Calculated properties

We ran HSE06 on Ge2Bi2Se5(010) surface (Cm) (8.6 Å thin film) and found that its electron affinity is 4.23 eV.
We ran r²SCAN on Sb substituting for Ta in K3HfTa2O9 (P-3m1) (1 in 6) and found that its lattice constant a is 5.714 Å, its lattice constant c is 7.003 Å, its mean distance from the doped site to its 6 nearest neighbours is 1.987 Å and its change in volume per atom is -0.261 %.
When a neutral gallium vacancy (V_Ga) (site 3 of 3) in Sr2PtZn3Ga4 (P-4m2) (supercell of 30 atoms) is calculated with HSE06, the density of states within about 0.4 eV of the Fermi level is 0.358 states/eV per atom.
We ran HISS on a neutral ruthenium-on-zirconium antisite defect (Ru_Zr) (14-fold site) in Zr6RuTe2 (P31m) (supercell of 27 atoms) and found that its density of states within about 0.4 eV of the Fermi level is 0.496 states/eV per atom.
We ran PBEsol on a tellurium substitutional on selenium (Te_Se) (3-fold site) in Chevrel-phase Mo3Se4 (substitution level 1/16) and found that its calculated widest gap near the Fermi level is 0.595 eV and its calculated gap between filled and empty levels is 0.000 eV. When undoped Mo3Se4 (Chevrel phase, R-3) is measured, the band gap is 0 eV (a metal, no gap).
When a neutral germanium vacancy (V_Ge) (5-fold site) in Sr2Pt4AlGe3 (P-4m2) (supercell of 30 atoms) is calculated with r²SCAN, the mean outward shift of the defect site's first shell of neighbours is 0.043 Å and the largest shift of a host atom is 0.493 Å.
When Rh3In (P6_3/mmc) is calculated with AM05, the volume is 14.8 Å³/atom.
We ran r2SCAN+rVV10 on Ti3Ir2NiGaSi2 (Amm2) and found that its volume is 13.9 Å³/atom.
We ran r²SCAN on BaSrNi2Zn2Ge4 (C222) and found that its bulk modulus is 69 GPa.
When MgZn5S3Te3 (P3m1) is calculated with r²SCAN, the lattice constant a is 4.110 Å and the lattice constant c is 20.06 Å.
We ran r²SCAN on a carbon substitutional on oxygen (C_O) (site 3 of 3) in Ru2O5 (C2/c) (substitution level 1/20) and found that its density of states within about 0.4 eV of the Fermi level is 0.572 states/eV per atom.
When a neutral oxygen vacancy (V_O) (site 6 of 8) in ordered Mg0.625Zn0.375O (Pm) (supercell of 32 atoms) is calculated with DD-RSH-CAM, the calculated widest gap near the Fermi level is 4.124 eV and the calculated gap between filled and empty levels is 4.124 eV.
When LiCrSe2 (R-3m) is calculated with r2SCAN+rVV10, the mean electron effective mass is 0.82 m_e.
When In substituting for Zn in AuCu2Zn (P4/mmm) (1 in 8) is calculated with r²SCAN, the substitution energy is 0.41 eV.
When Au4InSb (F-43m) is calculated with r²SCAN, the density is 13.76 g/cm³, the mean distance to the nearest neighbour is 2.956 Å, the lattice constant a is 7.909 Å and the mean distance from Au to its 6 nearest neighbours is 2.796 Å.
We ran r²SCAN on a cadmium substitutional on copper (Cd_Cu) in chalcopyrite copper aluminum ditelluride (substitution level 1/8) and found that its lattice constant a is 6.109 Å, its lattice constant c is 12.07 Å, its mean distance from the doped site to its 4 nearest neighbours is 2.825 Å and its change in volume per atom is 2.795 %.
When I substituting for Br (site 2 of 2) in Tl2InBiBr6 (R3) (1 in 18) is calculated with PET-OMAD-S (machine-learned potential), the substitution energy is 0.40 eV.
We ran PBEsol on the (101) surface of Zr2MoGe2 (P4/mbm) (9.9 Å film) and found that its work function is 3.83 eV.
We ran rVV10 on a sheet of Ta3CSe3 (R-3) (2 layers) and found that its work function is 4.78 eV.
We ran revTPSS on NiRu2Cu2Al5 (Cm) (remark: doubtful: it includes the strain energy of another functional's geometry) and found that its formation energy is -0.31 eV/atom.
When BeZn2SeTe2(11-20) surface (P3m1) (8.2 Å thin film) is calculated with HSE06, the calculated band gap is 2.90 eV.
We ran HSE12s on AuCuSi (F-43m) (remark: doubtful) and found that its density of states within about 0.4 eV of the Fermi level is 0.337 states/eV per atom.
We ran HSE06 on a neutral Pd vacancy (site 1 of 4) in TaPd9Zn2 (P4/mmm) (48-atom cell, from the pure elements) (remark: doubtful: it includes the strain energy of another functional's geometry) and found that its formation energy is 1.91 eV.
We ran vdW-DF-C09 on a zinc substitutional on iron (Zn_Fe) (site 1 of 2) in ferric chloride (FeCl3) (P1) (substitution level 1/8) and found that its calculated widest gap near the Fermi level is 0.789 eV and its calculated gap between filled and empty levels is 0.000 eV.